The (100) surface of MgSc2Au2 (P4/mbm) (11.5 Å film) was studied in DFT-PBEsol, where its surface energy equals 1.54 J/m2.